First-principles data

When Sr2ZrTaO6 in Fm-3m is calculated with HSE06 hybrid DFT, the bulk modulus is 183 GPa.
When TiTaMo4 in Cmmm is calculated with EAM (force field), the bulk modulus is 221 GPa.
When BaAl2Se2Te2 in Cccm is calculated with MACE-MPA-0 (machine-learned potential), the bulk modulus is 23 GPa.
When CaZnSi2N4 in I-4 is calculated with MACE-MPA-0 (machine-learned potential), the bulk modulus is 161 GPa.
When K2Pd2CoS4 in Fmmm is calculated with MACE-MPA-0 (machine-learned potential), the bulk modulus is 18 GPa.
When Pt3Au in Pm-3m is calculated with r2SCAN meta-GGA, the bulk modulus is 240 GPa.
We ran r2SCAN meta-GGA on Mo4CrW3Mn4Al4 in P-43m (remark: not the ground state; doubtful) and found that its bulk modulus is 162 GPa.
We ran PET-OMat-S (machine-learned potential) on LaIr2GaGe in P4/nmm and found that its bulk modulus is 140 GPa.
When FePd4 in I4/m is calculated with MEAM (force field), the bulk modulus is 177 GPa.
When TiV2Se6 in C2/m is calculated with rVV10, the bulk modulus is 36 GPa.
We ran PET-OMAD-S (machine-learned potential) on Hf6Sn2Ge in P-62m and found that its bulk modulus is 117 GPa.
When Cs3RbSr4Sb4 in I4mm is calculated with r2SCAN meta-GGA, the bulk modulus is 16 GPa.
We ran rVV10 on Mg2Al2Se3Te2 in P-3m1 and found that its bulk modulus is 35 GPa.
When LaIrGe2Si in I4mm is calculated with DFT (PBEsol), the bulk modulus is 120 GPa.
When MgZn3STe3 in Amm2 is calculated with DFT (PBEsol), the bulk modulus is 49 GPa.
We ran rVV10 on WSnS4 in Pmmn and found that its bulk modulus is 38 GPa.
When SrCaPtAu in F-43m is calculated with DFT (PBEsol), the bulk modulus is 60 GPa.
We ran DFT-LDA on Mg2SeTe in R-3m and found that its bulk modulus is 60 GPa.
When Sr2TaNbN2O4 in I4 is calculated with r2SCAN meta-GGA, the bulk modulus is 133 GPa.
When BaSrRhGe in R3m is calculated with DFT (PBEsol), the bulk modulus is 23 GPa.
We ran PET-OMAD-S+D3(BJ) (machine-learned potential) on Mo3S2Se3Te in Cm and found that its bulk modulus is 73 GPa.
We ran PET-OMat-S (machine-learned potential) on Cd3SnPb2As3Sb3 in Cm and found that its bulk modulus is 34 GPa.
We ran EAM (force field) on Pd11PtAl4 in Amm2 (remark: doubtful) and found that its bulk modulus is 148 GPa.
We ran SevenNet-0+D3(BJ) (machine-learned potential) on Sc2O2ClBr in Pmm2 and found that its bulk modulus is 35 GPa.
When NbGe2 in P6422 is calculated with DFT (PBEsol), the bulk modulus is 159 GPa.
When TaNb2VN4 in P3m1 is calculated with r2SCAN meta-GGA, the bulk modulus is 338 GPa.
We ran DFT-LDA on Sc2SnO2 in I4/mmm and found that its bulk modulus is 85 GPa.
We ran DFT (PBEsol) on chalcopyrite BeSiAs2 in I-42d and found that its bulk modulus is 82 GPa.
We ran SevenNet-l3i5 (machine-learned potential) on Zr2PtNi in Pmn21 and found that its bulk modulus is 151 GPa.
We ran MEAM (force field) on Fe2Mn in P-3m1 and found that its bulk modulus is 147 GPa.
We ran HSE06 hybrid DFT on Ti4AuN3 in P63/mmc and found that its bulk modulus is 237 GPa.
We ran PET-MAD-S 1.6 (machine-learned potential) on Y2P2TeSe in P-1 and found that its bulk modulus is 67 GPa.